First-principles data

crystal & system & method & remark & result \\
\hline
pristine tungsten (110) substrate & C atom (bonded to O and W, and to 3 W of the surface; C-O 1.38 Å, C-W 2.59 Å, C-surface W 2.02 to 2.29 Å; one of 2 alike) of intact adsorbed W(CO)6, adsorbate coverage of 0.88 per nm² & PBEsol ΔSCF on r2SCAN+rVV10 geometries & its lab check passed, but had no case like this; partly dissociated, with a bond stretched by over 18%; at best metastable, as a reacted form is lower & core-level C 1s binding energy (from the Fermi level, calibrated to one measured line) 284.60 eV \\
bare anatase-phase TiO₂ (101) substrate & C atom (bonded to O, and to Ti of the surface) of intact adsorbed CO, adsorbate coverage of 0.86 per nm² & HSE06 ΔSCF on r2SCAN+rVV10 geometries & less sure, as electrons probably drifted into a level that the hole pulls down & core-level C 1s binding energy (from the vacuum level of the adsorbate-free surface, calibrated to one measured line) 295.01 eV \\
α-cristobalite SiO2(101) with 4.9 single silanols per nm² & C atom (in C6H16O4V; bonded to H, O and 2 C; one of 2 alike) of the adsorbed product of the step O-VO(OiPr)2* + H2O → O-V(OH)2(OiPr)2* (earlier: VO(OiPr)3 binds at O-H and loses OiPr as iPrOH), coverage 0.61 per nm² & PBEsol ΔSCF on r2SCAN+rVV10 geometries & its lab check passed, but had no case like this; the product may have lower forms & core-level C 1s binding energy (from the vacuum level of the adsorbate-free surface, calibrated to one measured line) 292.01 eV \\
pristine iridium (111) substrate & C atom (bonded to 3 H and C) of intact adsorbed (1,5-cyclooctadiene)(ethylcyclopentadienyl)iridium, adsorbate coverage of 0.63 per nm² & r2SCAN ΔSCF on r2SCAN+rVV10 geometries & its lab check passed, but had no case like this; partly dissociated, with a bond stretched by over 18%; a charge-transfer final state, so the main line may lie higher & core-level C 1s binding energy (from the Fermi level, calibrated to one measured line) 284.63 eV \\
amine-functionalized monoclinic HfO₂(001) bearing 3.8 bridging NH₂ and 3.8 bridging OH groups per square nanometer & C atom (bonded to 2 H, O and C) of intact adsorbed EtOH, adsorbate coverage of 0.95 per nm² & PBEsol ΔSCF on r2SCAN+rVV10 geometries & its lab check passed, but had no case like this; the surface is metastable, as it has a lower form & core-level C 1s binding energy (from the vacuum level of the adsorbate-free surface, calibrated to one measured line) 291.69 eV \\
pristine copper (111) substrate & C atom (bonded to 2 H, N and C; one of 2 alike) of intact adsorbed HNEt2, adsorbate coverage of 1.14 per nm² & PBEsol ΔSCF on r2SCAN+rVV10 geometries & its lab check passed, but had no case like this; the hole is probably overscreened in this small cell & core-level C 1s binding energy (from the Fermi level, calibrated to one measured line) 285.72 eV \\
clean α-Al₂O₃(11̄02) slab & C atom (bonded to 2 O and C, and to O of the surface) of intact adsorbed acetic acid, adsorbate coverage of 0.82 per nm² & r2SCAN ΔSCF on r2SCAN+rVV10 geometries & at best metastable, as a reacted form is lower & core-level C 1s binding energy (from the vacuum level of the adsorbate-free surface, calibrated to one measured line) 294.91 eV \\
bare β-Si3N4(0001) & C atom (bonded to 3 H and Si; one of 3 alike) of intact adsorbed SiHMe3, coverage 0.67 per nm² & HSE06 ΔSCF on r2SCAN+rVV10 geometries & its lab check passed, but had no case like this; the surface is metastable, as it has a lower form; at best metastable, as a reacted form is lower & core-level C 1s binding energy (from the vacuum level of the adsorbate-free surface, calibrated to one measured line) 290.13 eV \\
uncovered, distorted (100) face of TaN in its cubic phase & C atom (bonded to 3 H and Pt; C-Pt 2.12 Å) of intact adsorbed Pt(MeCp)Me3, adsorbate coverage of 0.65 per nm² & PBEsol ΔSCF on r2SCAN+rVV10 geometries & its lab check passed, but had no case like this; the thin slab distorts; the surface is metastable, as it has a lower form; partly dissociated, with a bond stretched by over 18%; the slab is probably too thin, so it may be 0.4 eV off & core-level C 1s binding energy (from the Fermi level, calibrated to one measured line) 283.84 eV \\
adsorbate-free Ge(100) with buckled Ge-Ge dimers in a p(2×2) arrangement & C atom (bonded to 3 F and C; one of 2 alike) of intact adsorbed hexafluoroacetylacetone (enol), adsorbate coverage of 0.78 per nm² & PBEsol ΔSCF on r2SCAN+rVV10 geometries & its lab check passed, but had no case like this; less sure, as electrons probably drifted into a level that the hole pulls down & core-level C 1s binding energy (from the vacuum level of the adsorbate-free surface, calibrated to one measured line) 296.29 eV \\
bare Ta(110) & C atom (in C5H12AlO; bonded to 3 H and C) of reacted AlMe2(OiPr) (split into C5H12AlO (on Ta) and H (on Ta)), coverage 0.81 per nm² & r2SCAN ΔSCF on r2SCAN+rVV10 geometries & its lab check passed, but had no case like this; other products may be lower & core-level C 1s binding energy (from the Fermi level, calibrated to one measured line) 285.22 eV \\
ZnO(101̄0) (wurtzite, clean surface) & C atom (in C4H10AlO; bonded to 3 H and C; one of 2 alike) of the adsorbed product of the step AlMe2(OiPr) → AlMe(OiPr)* + Me*, adsorbate coverage of 0.75 per nm² & HSE06 ΔSCF on r2SCAN+rVV10 geometries & its lab check passed, but had no case like this; the product may have lower forms & core-level C 1s binding energy (from the vacuum level of the adsorbate-free surface, calibrated to one measured line) 289.76 eV \\
bare AlN(10-10) & C atom (bonded to O and Co) of intact adsorbed CoCp(CO)2, coverage 1.08 per nm² & HSE06 ΔSCF on r2SCAN+rVV10 geometries & its lab check passed, but had no case like this; less sure, as electrons probably drifted into a level that the hole pulls down & core-level C 1s binding energy (from the vacuum level of the adsorbate-free surface, calibrated to one measured line) 292.34 eV \\
pristine ruthenium (0001) substrate & C atom (in C14H18Ru; bonded to 3 C and Ru) of reacted Ru(EtCp)2 (rearranged), adsorbate coverage of 0.99 per nm² & PBEsol ΔSCF on r2SCAN+rVV10 geometries & its lab check passed, but had no case like this; other products may be lower; a charge-transfer final state, so the main line may lie higher & core-level C 1s binding energy (from the Fermi level, calibrated to one measured line) 284.78 eV \\